vanadium boride V2B in No. 140 | DFT-r2SCAN | lightness (L*): 80 | CIE a*: 1 | CIELAB b*: 1 | C* (CIELAB color): 2
Ba2SnGeN in No. 11 | r2SCAN+rVV10 (remark: metallic, and in good metals electrons carry most of the heat) | Pugh's ductility index (B/G): 1.75 | compressional wave velocity: 3.71 km s⁻¹ | speed of sound (transverse waves): 2.11 km s⁻¹ | mean sound velocity vm: 2.35 km s⁻¹ | Debye temperature: 228 K | minimum lattice thermal conductivity κ_min: 0.47 W/(m·K)
rubidium potassium bismuth chloride Rb2KBi2Cl9 in No. 150 | r2SCAN + spin-orbit coupling | magnitude of the valence-band spin splitting: 0.00 meV | conduction-band spin splitting: 20 meV | conduction band spin splitting parameter αc: 0.25 eV Å
Rb2VBr2Cl4 in No. 139 | r2SCAN + spin-orbit coupling | V orbital moment for magnetization along the a axis: -0.015 Bohr magnetons | Br orbital moment for magnetization along the a axis: 0.002 Bohr magnetons | m_orb(V) for M ∥ c: -0.048 Bohr magnetons | m_orb(Br) for M ∥ c: 0.004 Bohr magnetons
TiMnNi2Pt2Al2 in No. 115 | DFT-r2SCAN | Ti 3d partial density of states at the Fermi level per eV per Ti atom: 1.17 | Mn 3d partial density of states at the Fermi level per eV per Mn atom: 0.30 | Ni 3d partial density of states at the Fermi level per eV per Ni atom: 0.69 | Pt 5d partial density of states at the Fermi level per eV per Pt atom: 0.29 | Al 3p partial density of states at the Fermi level per eV per Al atom: 0.37
CaCu5-type LaNi5 in No. 191 | DFT-r2SCAN | ρλ product along the least favorable axis: 14.4 ×10⁻¹⁶ Ω m² | degree of spin polarization of the current: 7 %
KH3F4 in No. 167 | DFT-r2SCAN | Pugh's ductility index (B/G): 2.20 | compressional wave velocity: 4.05 km s⁻¹ | speed of sound (transverse waves): 2.16 km s⁻¹ | mean sound velocity vm: 2.41 km s⁻¹ | Debye temperature: 318 K | minimum lattice thermal conductivity κ_min: 0.91 W/(m·K)
Ba8Bi4O17 in Cm | r2SCAN + spin-orbit coupling | magnitude of the valence-band spin splitting: 0.00 meV | conduction-band spin splitting: 5 meV | conduction band spin splitting parameter αc: 0.10 eV Å
PbSbF7 in No. 2 | r2SCAN+rVV10 | incompressibility: 40 GPa
Fr2NbAt6 in No. 139 | r2SCAN+rVV10 | E above hull: 0.0 meV per atom | crystal density: 7.20 g/cm³ | formation energy with SOC: -0.805 eV per atom
Y-Co-Pd compound Y3Co2Pd in No. 123 | DFT-r2SCAN | volume per atom: 20 Å³ per atom
barium scandium rhodium oxide Ba3ScRhO6 in No. 167 | r2SCAN + spin-orbit coupling | magnitude of the valence-band spin splitting: 0.00 meV | α (VB spin splitting): 0.00 eV Å | conduction-band spin splitting: 0.00 meV | conduction band spin splitting parameter αc: 0.00 eV Å
C15H19NO3 in No. 4 | DFT-HSE06 | calculated E_gap: 5.4 eV
BaAg2SnSe3S in No. 1 | r2SCAN+rVV10 | C44: 15.3 GPa | C55: 15.6 GPa | C66: 17.2 GPa | C14: 3.8 GPa | C15: -5.9 GPa | C16: -7.4 GPa
thallium uranium bromide Tl3UBr6 in No. 14 | r2SCAN+U | volume per atom: 38 Å³ per atom
Li4Sr3Si2N6 in No. 12 | DFT-r2SCAN | average Bader volume of Li: 3.1 Å³ | average Bader volume of Sr: 17.0 Å³ | average Bader volume of Si: 3.6 Å³ | average Bader volume of N: 18.7 Å³
Sb2AsP in No. 6, 121Sb Mössbauer resonance | r2SCAN+rVV10 | average isomer shift relative to InSb: -3.47 mm/s
C12H15O2S4Sb in No. 2 | r2SCAN+rVV10 | mean net atomic charge of Sb from Bader analysis: 1.27 e | mean net atomic charge of H from Bader analysis: 0.05 e | mean net atomic charge of C from Bader analysis: 0.04 e | mean net atomic charge of O from Bader analysis: -1.13 e | mean net atomic charge of S from Bader analysis: -0.04 e
La3Mo2N6 in I4/mmm | DFT-r2SCAN | volume per atom: 15 Å³ per atom
rubidium scandium uranium selenide Rb3Sc3USe8 in No. 166 | r2SCAN+rVV10 | electron DOS mass mde: 2.6 m0 | effective DOS Nc (T = 300 K): 1.1e+20 per cm³ | energy of the next same-spin conduction band above the lowest conduction band: 0.26 eV | energy of the opposite-spin conduction band minimum above the CBM: 0.57 eV | hole effective mass: 1.2 m0 | hole density-of-states effective mass: 1.0 m0
barium magnesium rhenium nitride Ba2MgRe2N6 in No. 166 | r2SCAN shifted to the HSE06 gap | calculated absorption onset energy minus bandgap: 0.71 eV | direct absorption onset at α = 10 μm⁻¹: 3.47 eV | direct-transition absorption coefficient α(589 nm): 0.00 per μm | η_max of an ideal 0.5 μm thick solar cell (direct transitions only): 3.0 %
scandium palladium silicide ScPd7Si2 in No. 139 | DFT-r2SCAN | formation enthalpy: -0.8 eV per atom
strontium gold zinc antimonide Sr2Au3ZnSb4 in No. 115 | r2SCAN+rVV10 | DOS(EF): 0.20 per eV per atom
cuprite Cu2O | DFT-HSE06 | calculated minimum vertical gap between the valence and conduction bands: 2.03 eV | calculated band gap including spin-orbit coupling: 1.95 eV [experiment: band gap = 2.17 eV (cuprite), band gap = 2.06 eV (cuprite)]
Ba2AuScO6 in Fm-3m | DFT-r2SCAN | electron DOS mass mde: 5.0 m0 | effective DOS Nc (T = 300 K): 2.8e+20 per cm³ | E_CB2 − E_CB1: 0.00 eV | hole effective mass: 4.7 m0 | hole density-of-states effective mass: 15 m0 | hole effective density of states (Nv) at 300 K: 1.5e+21 per cm³
TlZrPS5 in No. 2 | r2SCAN + spin-orbit coupling | SOC-corrected r2SCAN band gap: 1.88 eV
CsCuS in Pnma | r2SCAN+rVV10 | energy separation ΔE to the next valence band: 0.00 eV
Zr3RhN in Cmcm | DFT-r2SCAN | electric field gradient (EFG) Vzz at rhodium nuclei: 11.7 ×10²¹ V/m² | η of the EFG at Rh: 0.63 | electric field gradient (EFG) Vzz at nitrogen nuclei: -0.54 ×10²¹ V/m² | η of the EFG at N: 0.72 | N quadrupolar coupling magnitude: 0.268 MHz | N NQR frequency ν_NQR (highest line): 0.249 MHz
plutonium niobium oxide PuNb2O8 in No. 12 | r2SCAN+U | closest Pu–O contact distance: 1.75 Å | closest Nb–O contact distance: 1.83 Å
strontium cobalt iridium phosphide SrCoIrP2 in No. 119 | DFT-r2SCAN | formation enthalpy: -0.9 eV per atom
Na(O2)2 in P4/mbm | DFT-r2SCAN | formation enthalpy: -0.5 eV per atom
potassium erbium molybdenum oxide KErMo2O8 in No. 60 | r2SCAN shifted to the HSE06 gap | zero-frequency electronic refractive index: 1.95 | clamped-ion dielectric permittivity ε(∞): 3.79 | real part of the complex refractive index at 589 nm: 1.99 | zero-frequency electronic birefringence Δn(0): 0.018 | Δn at 589 nm: 0.016 | Abbe number (νd): 29 [experiment: refractive index = 1.877 (at 589 nm)]